Simulation summary

Formula	Space group	System	Theory	Remark	Result
ScInS2	R3m	electrons	HSE06 with spin–orbit coupling	-	Seebeck coefficient at 600 K (doping 1e+18 per cm³) -658 μV/K; Seebeck coefficient at 600 K (doping 1e+19 per cm³) -461 μV/K; Seebeck coefficient at 600 K (doping 1e+20 per cm³) -272 μV/K; Seebeck coefficient at 600 K (doping 1e+21 per cm³) -127 μV/K
CuC₆H₈O₄·2H₂O	P1̄, triclinic	-	r²SCAN+rVV10	-	mean phonon frequency (Cu) 201 cm-1; mean phonon frequency (H) 1676 cm-1; mean phonon frequency (C) 872 cm-1; mean phonon frequency (O) 486 cm-1
CrVAsO₆	P4₂nm, tetragonal	for T = 600 K	r²SCAN+U	-	lattice thermal conductivity (a) 10 W/(m K); lattice thermal conductivity (b) 10 W/(m K); lattice thermal conductivity (c) 13 W/(m K)
LaNiGa₃	I4mm, tetragonal	-	r2SCAN meta-GGA	-	plasma energy (a) 4.9 eV; plasma energy (c) 4.6 eV
silver indium selenide (AgInSe₂)	R3̄m, rhombohedral	n-type conduction	HSE06 with spin–orbit coupling	-	Seebeck coefficient at 600 K (doping 1e+18 per cm³) 31 μV/K; Seebeck coefficient at 600 K (doping 1e+19 per cm³) 2 μV/K; Seebeck coefficient at 600 K (doping 1e+20 per cm³) -124 μV/K
Sr6Ge5N2	Pmmn	-	r2SCAN meta-GGA	-	highest mode slope 9.9 cm-1/GPa; highest mode Gruneisen parameter 0.74; least Gruneisen parameter of modes from 50 cm-1 0.5; bulk modulus 49 GPa
CaPdTe	P6₃/mmc, hexagonal	n-type conduction	HSE06 with spin–orbit coupling	-	Seebeck coefficient at 600 K (doping 1e+18 per cm³) -116 μV/K; Seebeck coefficient at 600 K (doping 1e+19 per cm³) -164 μV/K; Seebeck coefficient at 600 K (doping 1e+20 per cm³) -142 μV/K; Seebeck coefficient at 600 K (doping 1e+21 per cm³) -147 μV/K
Ga4BiAs3	Amm2	-	r²SCAN+rVV10	-	mean phonon frequency 163 cm-1; Debye temperature of the mean phonon frequency 313 K; widest phonon gap 0 cm-1; zero point energy 30.3 meV/atom; isochoric specific heat at 298 K 0.263 J/(g K)
Sn₂ClF₃	P2₁3, cubic	-	r2SCAN meta-GGA	-	rms displacement along one axis at 298 K (Sn) 0.153 Å; rms displacement along one axis at 298 K (Cl) 0.184 Å; rms displacement along one axis at 298 K (F) 0.154 Å
BaZrN₂	P4/nmm, tetragonal	for T = 300 K	r2SCAN meta-GGA	-	cubic forces at classical thermal displacements percent of harmonic 14; four phonon percent of heat carrying phonons scattering 12; tunnelling percent of conductivity 4
MgHgCd₂S₄	I4̄2m, tetragonal	-	r²SCAN+rVV10	-	mean on site force constant (Mg) 113 N/m; mean on site force constant (Hg) 70 N/m; mean on site force constant (Cd) 99 N/m; mean on site force constant (S) 126 N/m
ordered Cd₀.₇₅Zn₀.₂₅Te	P4̄3m, cubic	p-type carriers	PBEsol on HSE06 bands with spin–orbit coupling	-	drift mobility at 300 K 110 cm²/(V s); weighted mobility at 300 K 84 cm²/(V s); diffusion coefficient at 300 K 2.8 cm²/s; momentum relaxation time at 300 K 35 fs; acoustic branches share of resistance to nearest 5 percent 10; conductivity mass at 300 K 0.55 m_e
Ba₂HfTiO₆	P4mm, tetragonal	n-type conduction	r²SCAN with spin–orbit coupling	-	Seebeck coefficient at 900 K (doping 1e+18 per cm³) -672 μV/K; Seebeck coefficient at 900 K (doping 1e+19 per cm³) -474 μV/K; Seebeck coefficient at 900 K (doping 1e+20 per cm³) -281 μV/K; Seebeck coefficient at 900 K (doping 1e+21 per cm³) -126 μV/K
Li₂B₂O₄(OH)₄	P2₁/c, monoclinic	-	r²SCAN+rVV10	-	rms displacement along one axis at 298 K (Li) 0.123 Å; rms displacement along one axis at 298 K (H) 0.159 Å; rms displacement along one axis at 298 K (B) 0.091 Å; rms displacement along one axis at 298 K (O) 0.102 Å
Mo3Pd2N	P4132	-	r2SCAN meta-GGA	-	vibrational free energy (50 K) 43 meV/atom; vibrational free energy (100 K) 41 meV/atom; vibrational free energy (200 K) 27 meV/atom; vibrational free energy (298 K) 3 meV/atom; vibrational free energy (600 K) -110 meV/atom; vibrational free energy (1000 K) -318 meV/atom
Mg₂TaVO₆	R3, rhombohedral	-	r²SCAN+U	-	mean phonon frequency (Mg) 323 cm-1; mean phonon frequency (Ta) 174 cm-1; mean phonon frequency (V) 290 cm-1; mean phonon frequency (O) 444 cm-1
Cu₂MgF₈	P2₁/c, monoclinic	-	r2SCAN meta-GGA	-	highest polar longitudinal frequency 716 cm-1
hafnium sulfate (Hf(SO₄)₂)	Pnma, orthorhombic	-	r2SCAN meta-GGA	without LO-TO splitting	highest zone-center phonon frequency 1363 cm⁻¹
Mg₂TiTa₂N₆	C2/m, monoclinic	-	r²SCAN with spin–orbit coupling	The undoped crystal's own electrons and holes change the coefficient by 10 μV/K or more up to 10¹⁸ per cm³ at 900 K, and the second set's often at heavier doping and lower temperature too. Those values hang on the gap, and on giving electrons and holes the same relaxation time. r2SCAN usually makes a gap too narrow. HSE06 gives these bands a gap of 1.65 eV	undoped conductivity over relaxation time (best conducting, 600 K) 0.00034 ×10¹⁸ per Ω m s; undoped conductivity over relaxation time (best conducting, 900 K) 0.021 ×10¹⁸ per Ω m s; undoped conductivity over relaxation time (second, 600 K) 0.00028 ×10¹⁸ per Ω m s; undoped conductivity over relaxation time (second, 900 K) 0.018 ×10¹⁸ per Ω m s; undoped conductivity over relaxation time (third, 600 K) 0.00011 ×10¹⁸ per Ω m s; undoped conductivity over relaxation time (third, 900 K) 0.0088 ×10¹⁸ per Ω m s
huntite-type erbium aluminum borate	-	-	r2SCAN meta-GGA	-	rms displacement at 298 K (Er, c) 0.069 Å; rms displacement at 298 K (Er, perpendicular to c) 0.072 Å; rms displacement at 298 K (Al, c) 0.061 Å; rms displacement at 298 K (Al, perpendicular to c) 0.057 Å; rms displacement at 298 K (B, c) 0.070 Å; rms displacement at 298 K (B, perpendicular to c) 0.059 Å
chalcopyrite BeSnN₂	-	-	r2SCAN meta-GGA	signs depend on the cell's orientation	electrons' part of the Pockels coefficient (r41) -0.15 pm/V; electrons' part of the Pockels coefficient (r63) -0.15 pm/V
Ti3O3N2	Cmc21	at 600 K	r2SCAN meta-GGA	-	frequency below which heat is carried in 100 nm grains (50%) 98 cm-1; frequency below which heat is carried in 100 nm grains (90%) 352 cm-1
strontium orthostannate (Sr₂SnO₄)	P4₂/ncm, tetragonal	for T = 300 K	r2SCAN meta-GGA	-	lattice thermal conductivity (a) 2.7 W/(m K); lattice thermal conductivity (b) 2.7 W/(m K); lattice thermal conductivity (c) 1.7 W/(m K)
Sr₂Zn(BO₃)₂	C2/m, monoclinic	-	r2SCAN meta-GGA	-	electron Frohlich coupling 2.58; electron polaron binding 150 meV; electron polaron mass 0.82 m_e; hole Frohlich coupling 5.52; mean longitudinal polar phonon 56 meV
SrCa₈Sb₆	R3̄, rhombohedral	-	r²SCAN with spin–orbit coupling	-	undoped Seebeck coefficient with scattering by density of states (900 K) 550 μV/K
hexahydroborite (Ca[B(OH)₄]₂·2H₂O)	-	n-type conduction	r²SCAN with spin–orbit coupling	-	Seebeck coefficient at 900 K (doping 1e+18 per cm³) -560 μV/K; Seebeck coefficient at 900 K (doping 1e+19 per cm³) -363 μV/K; Seebeck coefficient at 900 K (doping 1e+20 per cm³) -177 μV/K
Sr₄MgRe₂O₁₂	R3̄m, rhombohedral	n-type conduction	r²SCAN with spin–orbit coupling	-	Seebeck coefficient at 600 K (doping 1e+18 per cm³) -779 μV/K; Seebeck coefficient at 600 K (doping 1e+19 per cm³) -580 μV/K; Seebeck coefficient at 600 K (doping 1e+20 per cm³) -382 μV/K; Seebeck coefficient at 600 K (doping 1e+21 per cm³) -185 μV/K
Er₂SiO₄S	Cmce, orthorhombic	for T = 300 K	r2SCAN meta-GGA	-	lattice thermal conductivity within one 100 nm grain (a) 2.5 W/(m K); lattice thermal conductivity within one 100 nm grain (b) 2.1 W/(m K); lattice thermal conductivity within one 100 nm grain (c) 2.7 W/(m K)
Co5PtS8	F-43m	at 600 K	r2SCAN meta-GGA	-	cubic forces at classical thermal displacements percent of harmonic 24; four phonon percent of heat carrying phonons scattering 8; tunnelling percent of conductivity 6
beta-HfMo2O8	C2/c	-	r2SCAN meta-GGA	-	mean linear thermal expansion (1000 K) 7.8 ppm/K
MgIn₂SnAs₄	I4̄2m, tetragonal	n-type conduction	HSE06 with spin–orbit coupling	-	Seebeck coefficient at 900 K (doping 1e+18 per cm³) -301 μV/K; Seebeck coefficient at 900 K (doping 1e+19 per cm³) -136 μV/K
SrAlGeH	P3m1, trigonal	-	r2SCAN meta-GGA	-	refractive indices for light polarised (across c) 3.507; refractive indices for light polarised (along c) 3.092